ωB97M-V//ωB97X-D3(BJ) predicts that gaseous SOF2 (name: thionyl fluoride) has a cation energy change on optimisation from the neutral molecule's geometry of -0.38 eV.
transition-state theory on r²SCAN+rVV10 predicts that tricarbonyl(trimethylenemethane)ruthenium adsorbed on a full inhibitor layer of 1,3-dimethylimidazol-2-ylidene (bound by IMe → C5H7N2* + ½ H2; 3.8 per nm²), less one molecule per cell, on clean (0001) facet of Ru (1.57 nm² of surface per supercell) (remark: not checked against measurements; the adsorbed precursor has a lower state, perhaps behind a barrier; with estimated vibrations) has an Arrhenius activation energy for molecular desorption (250 °C) of 0.75 eV, a base-10 logarithm of the Arrhenius A factor for non-dissociative desorption in s⁻¹ at 250 °C of 17.6, a log10 k_des (k_des in s⁻¹) for desorption of the intact molecule at 150 °C of 8.6, a log10 k_des (k_des in s⁻¹) for desorption of the intact molecule at 250 °C of 10.3 and a log10 k_des (k_des in s⁻¹) for desorption of the intact molecule at 350 °C of 11.5.
ωB97M-V//ωB97X-D3(BJ) predicts that gaseous SiMe(OEt) (name: ethoxo(methyl)silicon) has an RMS radius of the orbital vacated by vertical ionization of 1.7 angstrom.
scalar-relativistic LDA gives the isolated neutral Al–Al diatomic system (zero of energy at infinitely separated atoms, lowest electronic state obtained) (remark: not checked against measurements) an interatomic potential energy U(r) at r = 0.8 Å of 103.8 eV, an interatomic potential energy U(r) at r = 0.9 Å of 67.22 eV, an interatomic potential energy U(r) at r = 1 Å of 45.67 eV, an interatomic potential energy U(r) at r = 1.1 Å of 32.21 eV, an interatomic potential energy U(r) at r = 1.2 Å of 23.25 eV and an interatomic potential energy U(r) at r = 1.3 Å of 16.75 eV.
r²SCAN predicts that O_i at the t-MoSi₂(110)/3C-SiC(111) CSL interface (Si-terminated SiC) (1 solute per 0.71 nm², 4:9 surface unit cell match, twist angle 0.1°, SiC strain -2% and -2.3%) (remark: this method missed its lab check; an idealized interface, with no sites tried inside the SiC; includes a transfer of charge that parted faces wouldn't have) has a free-surface minus interface segregation energy per solute atom (Rice-Wang, negative = embrittling), with the solute on the SiC fracture surface of -0.71 eV and a change in work of separation per unit area, solute on the SiC fracture surface of -0.16 J/m2.
r²SCAN+rVV10 on rev-vdW-DF2 geometries gives an ordered monolayer of the carboxylic acid C13H10O2 (R-COOH → RCOO* + H*, R = biphenyl-4-yl, H* on a surface anion) on alpha-phase Al₂O₃ with a clean exposed (0001) plane (3.41 molecules/nm², 2 per cell) (remark: not checked against measurements) a ΔE_rxn per molecule (vs uncoated surface + gas, negative if favourable) of -3.05 eV.
optB88-vdW//rev-vdW-DF2 gives NO adsorbed on Al/Sc-terminated Al3Sc(111) (remark: the same calculation in rev-vdW-DF2 missed its lab check on binding energies) a harmonic-oscillator adsorption free energy at 10 Pa, 200 °C of -2.06 eV, a harmonic-oscillator adsorption free energy at 10 Pa, 300 °C of -1.80 eV and a harmonic-oscillator adsorption free energy at 10 Pa, 400 °C of -1.55 eV.
ωB97M-V//r²SCAN+rVV10 gives acetic acid adsorbed on fluorinated rutile SnO2(110), with 4.7 terminal F and 4.7 bridging F per nm² (coverage 0.78 per nm², intact) (remark: not checked against measurements; depends on the slab's thickness) an electronic adsorption energy ΔE_ads, exothermic negative of -0.95 eV.
LAK on r²SCAN geometries gives an O atom (bonded to 2 In and 2 Zn; 3.78 Å from the defect) at an O vacancy (charge 0; the missing O was bonded to 1 In, 1 Ga and 2 Zn; nearest metals Ga at 1.5 Å, In at 1.9 Å, Zn at 2.2 Å, Zn at 2.5 Å and In at 3.5 Å) in amorphous InGaZnO4 (cooled at 270 K/ps) (remark: such values missed their lab check; a learned potential made the glass) a C_Q (e²qQ/h) of ¹⁷O of 3.15 MHz.
HSE06 on r²SCAN geometries predicts that a Ga atom (bonded to 4 O; 3.65 Å from the defect) at an O vacancy holding one H (charge +1; as H on metal; the missing O was bonded to 2 Ga and 2 Zn; nearest metals Ga at 1.8 Å, Zn at 2.1 Å, Ga at 2.4 Å, Zn at 2.6 Å and Ga at 3.4 Å) in a-Ga-Zn-O (cation ratio Ga:Zn = 2:1) (remark: such values missed their lab check; a learned potential made the glass) has a ⁷¹Ga quadrupolar coupling constant C_Q of 18.1 MHz.
HSE06 gives oxygen interstitial near the heterointerface of an amorphous HfO₂ film on amorphous In₃GaZn₂O₈ (0.4 Å into the amorphous In3GaZn2O8 from interface 1, bonded to 1 Hf + 1 O + 2 Zn at charge 0, bonded to 2 In + 2 Zn at charge -2) (remark: one site in one model; the glass itself may hold the carrier; not converged with the cell's size; this method missed its lab check; includes rebonding) a mass-weighted structural difference between the equilibrium geometries in charge states 0 and -2 of 18.2 amu^½ Å.
RPBE predicts that an O vacancy near the interface of HfO₂/SiO₂ on the (001) surface of Si (0.3 Å into the Si from interface 1, the upper (001) face of Si against SiO2, total charge 0, reaction: Si-Si + HF → Si-F + H-Si) (remark: one path at one site in one model; not checked against measurements) has an IS energy referenced to the separated reactants, neutral site and gas-phase HF of 0.82 eV, an energy of the transition state with respect to the neutral site plus free HF of 1.90 eV and an energy of the reaction-path end point relative to the neutral site and HF at infinite separation of 0.34 eV.
HSE06 gives Mg on B's site in cubic BAs (space group F-43m) (remark: this charge state isn't settled) a nearest-neighbor Mg-As distance (charge state +1) of 2.33 angstrom and a Mg off-site displacement, q = +1 of 0.10 angstrom.
transition-state theory on HSE06-D3(BJ)//r²SCAN+rVV10 gives aniline adsorbed on methylated amorphous SiO₂ with 2.8 × 10¹⁴ Si-CH₃/cm² and 1.4 × 10¹⁴ OH/cm² (SiOCH model) (1.45 nm² of surface per supercell) (remark: not checked against measurements; one patch of a glass that a learned potential made; the slab may have a lower form) an Arrhenius activation energy for molecular desorption (250 °C) of 0.94 eV, a log10 k_des (k_des in s⁻¹) for desorption of the intact molecule at 150 °C of 6.3, a log10 k_des (k_des in s⁻¹) for desorption of the intact molecule at 250 °C of 8.5, a log10 k_des (k_des in s⁻¹) for desorption of the intact molecule at 350 °C of 9.9 and a log10 k_des (k_des in s⁻¹) for desorption of the intact molecule at 450 °C of 11.0.
ωB97M-V//ωB97X-D3(BJ) gives ion-pair production in the gas phase (e + SeCl(NCO) → Se(NCO)⁺ + Cl⁻ + e) (remark: not checked against measurements) a thermochemical threshold at 0 K of 7.93 eV.
rev-vdW-DF2 gives Mg in place of one Al atom 5.3 Å below the Al-terminated Al3Ta(110) surface (remark: this method missed its lab check on pure metals) a substitution energy of Mg for Al relative to bulk Mg and bulk Al of 0.95 eV.